DFT results

At the r²SCAN-D4//ωB97X-D3(BJ) level, the gas-phase ion-pair formation e⁻ + V(O)Me2 → V(O)Me⁺ + CH3⁻ + e⁻ (remark: not checked against measurements) shows a thermochemical threshold energy at 0 K of 10.36 eV.

According to PBE0-D3(BJ)//ωB97X-D3(BJ), the appearance of H⁺ from gaseous Si₂HCl₅ under electron impact (co-products: Si(SiCl₃)Cl₂ + 2 e⁻) (parent molecule: pentachlorodisilane) (remark: not checked against measurements) has a thermochemical threshold energy at 0 K of 17.16 eV.

According to CCSD(T)//ωB97X-D3(BJ), the gas-phase dissociative ionization e⁻ + HfF3 → HfF2⁺ + F + 2 e⁻ (remark: not checked against measurements) has a thermochemical threshold energy at 0 K of 14.41 eV.

At the B2GP-PLYP-D3(BJ)//ωB97X-D3(BJ) level, the gas-phase dissociative electron attachment e⁻ + TiCl2(NEtMe) → TiCl2 + NEtMe⁻ (remark: not checked against measurements) shows a thermochemical threshold energy at 0 K of 2.94 eV.

According to B2GP-PLYP-D3(BJ)//ωB97X-D3(BJ), the gas-phase dissociative ionization e⁻ + ZnCl2(py) → ZnCl2 + pyridine⁺ + 2 e⁻ (py: pyridine) (remark: not checked against measurements) has a thermochemical threshold energy at 0 K of 10.29 eV.

According to B2GP-PLYP-D3(BJ)//ωB97X-D3(BJ), the gas-phase dissociative electron attachment e⁻ + SiMe2F2 → SiMe2F + F⁻ (remark: not checked against measurements) has a thermochemical threshold energy at 0 K of 3.60 eV.

At the r²SCAN-D4//ωB97X-D3(BJ) level, O⁻ production by DEA to gas-phase Mo(O)H with MoH as the neutral fragment (remark: not checked against measurements) shows a thermochemical threshold energy at 0 K of 4.43 eV.

According to ωB97M-V//ωB97X-D3(BJ), the gas-phase dissociative ionization e⁻ + Ta(NtBu)(NEtMe) → Ta(NEtMe)⁺ (rearranged) + NtBu + 2 e⁻ (remark: not checked against measurements; a ground state's spin is unsure) has a thermochemical threshold energy at 0 K of 12.36 eV.

According to r²SCAN-D4//ωB97X-D3(BJ), the gas-phase dissociative electron attachment e⁻ + LaCl2(OMe) → LaCl(OMe)⁻ + Cl (remark: not checked against measurements) has a thermochemical threshold energy at 0 K of 4.58 eV.

At the B2GP-PLYP-D3(BJ)//ωB97X-D3(BJ) level, the gas-phase dissociative ionization e⁻ + RuCp(CO)2 → Ru(CO)2 + Cp⁺ + 2 e⁻ (remark: not checked against measurements) shows a thermochemical threshold energy at 0 K of 12.35 eV.

At the ωB97M-V//ωB97X-D3(BJ) level, electron-impact ion-pair formation from gas-phase WOBr₃ giving WOBr₂⁺ and Br⁻ (remark: not checked against measurements) shows a thermochemical threshold energy at 0 K of 8.44 eV.

At the CCSD(T)//ωB97X-D3(BJ) level, the gas-phase electron–SiH(NCO) collision process yielding the Si(NCO)⁺ fragment ion, a neutral H atom and 2 free electrons (remark: not checked against measurements) shows a thermochemical threshold energy at 0 K of 10.02 eV.

According to CCSD(T)//ωB97X-D3(BJ), the gas-phase dissociative electron attachment e⁻ + B(SiH3)2 → B(SiH3)⁻ + SiH3 (remark: not checked against measurements) has a thermochemical threshold energy at 0 K of 2.27 eV.

At the PBE0-D3(BJ)//ωB97X-D3(BJ) level, the gas-phase dissociative electron attachment e⁻ + TiCp(OH) → TiCp + OH⁻ (remark: not checked against measurements; a ground state's spin is unsure) shows a thermochemical threshold energy at 0 K of 3.78 eV.

At the B2GP-PLYP-D3(BJ)//ωB97X-D3(BJ) level, the gas-phase dissociative ionization e⁻ + Rh(acac) → Rh + acac⁺ (rearranged) + 2 e⁻ (acac: acetylacetonato) (remark: not checked against measurements; a ground state's spin is unsure; an atom's spin-orbit lowering may be too small) shows a thermochemical threshold energy at 0 K of 11.64 eV.

According to PBE0-D3(BJ)//ωB97X-D3(BJ), the gas-phase ion-pair formation e⁻ + CdH → Cd⁺ + H⁻ + e⁻ (remark: not checked against measurements) has a thermochemical threshold energy at 0 K of 8.95 eV.

According to PBE0-D3(BJ)//ωB97X-D3(BJ), O⁻ production by DEA to gas-phase RuOF₃ with RuF₃ as the neutral fragment (remark: not checked against measurements) has a thermochemical threshold energy at 0 K of 2.45 eV.

According to PBE0-D3(BJ)//ωB97X-D3(BJ), O⁻ production by DEA to gas-phase RuO₂Br with RuOBr as the neutral fragment (remark: not checked against measurements; a ground state's spin is unsure) has a thermochemical threshold energy at 0 K of 3.36 eV.

At the CCSD(T)//ωB97X-D3(BJ) level, the gas-phase ion-pair formation e⁻ + C6H5I → C6H4I⁺ (SMILES Ic1[c]cccc1) + H⁻ + e⁻ (parent molecule: iodobenzene) (remark: not checked against measurements) shows a thermochemical threshold energy at 0 K of 12.42 eV.

At the PBE0-D3(BJ)//ωB97X-D3(BJ) level, electron-impact ion-pair formation from gas-phase MgFCl giving MgCl⁺ and F⁻ (remark: not checked against measurements) shows a thermochemical threshold energy at 0 K of 10.32 eV.

At the r²SCAN-D4//ωB97X-D3(BJ) level, non-resonant production of the Al⁺/F⁻ ion pair by electron impact on gaseous AlF (remark: not checked against measurements) shows a thermochemical threshold energy at 0 K of 9.70 eV.

At the PBE0-D3(BJ)//ωB97X-D3(BJ) level, O⁻ production by DEA to gas-phase ReO₂Cl₃ with ReOCl₃ as the neutral fragment (remark: not checked against measurements) shows a thermochemical threshold energy at 0 K of 3.02 eV.

According to PBE0-D3(BJ)//ωB97X-D3(BJ), the gas-phase dissociative ionization e⁻ + AlBr → Al⁺ + Br + 2 e⁻ (remark: not checked against measurements) has a thermochemical threshold energy at 0 K of 10.53 eV.

According to CCSD(T)//ωB97X-D3(BJ), the gas-phase DI process e⁻ + RuH₂(CO) → RuH₂⁺ + CO + 2e⁻ accompanied by isomerization of the fragment ion (remark: not checked against measurements; a large triples correction) has a thermochemical threshold energy at 0 K of 9.94 eV.

According to r²SCAN-D4//ωB97X-D3(BJ), the S-loss channel forming WF₂⁻ in DEA to gaseous WSF₂ (remark: not checked against measurements; a ground state's spin is unsure) has a thermochemical threshold energy at 0 K of 4.80 eV.

At the CCSD(T)//ωB97X-D3(BJ) level, the gas-phase dissociative electron attachment e⁻ + SnF2(OH)2 → SnF2(OH) + OH⁻ (remark: not checked against measurements) shows a thermochemical threshold energy at 0 K of 2.05 eV.

At the ωB97M-V//ωB97X-D3(BJ) level, the gas-phase ion-pair formation e⁻ + SiCpMe3 → SiCpMe2⁺ + CH3⁻ + e⁻ (remark: not checked against measurements) shows a thermochemical threshold energy at 0 K of 9.32 eV.

At the CCSD(T)//ωB97X-D3(BJ) level, the gas-phase ion-pair formation e⁻ + TaMe → Ta⁺ + CH3⁻ + e⁻ (remark: not checked against measurements; an atom's spin-orbit lowering may be too small) shows a thermochemical threshold energy at 0 K of 10.03 eV.

At the r²SCAN-D4//ωB97X-D3(BJ) level, H⁻ production by DEA to gas-phase (CH₂SiH₃)₂ with SiH₃CHCH₂SiH₃ as the neutral fragment (parent molecule: 1,4-disilabutane) (remark: not checked against measurements) shows a thermochemical threshold energy at 0 K of 3.11 eV.

According to CCSD(T)//ωB97X-D3(BJ), the gas-phase dissociative ionization e⁻ + RhMe(CO) → Rh(CO) + CH3⁺ + 2 e⁻ (remark: not checked against measurements; some of this molecule's thresholds have a large triples correction) has a thermochemical threshold energy at 0 K of 12.21 eV.

At the ωB97M-V//ωB97X-D3(BJ) level, the gas-phase dissociative ionization e⁻ + PbF4 → PbF3⁺ + F + 2 e⁻ (remark: not checked against measurements) shows a thermochemical threshold energy at 0 K of 13.94 eV.

According to PBE0-D3(BJ)//ωB97X-D3(BJ), the gas-phase dissociative electron attachment e⁻ + Ti(OtBu) → Ti⁻ + OtBu (remark: not checked against measurements; a ground state's spin is unsure) has a thermochemical threshold energy at 0 K of 3.67 eV.